DFT results

[DFT-PBE] NaCl-type NdO, (001)-oriented surface, 5.0 Å thick: work function = 2.42 eV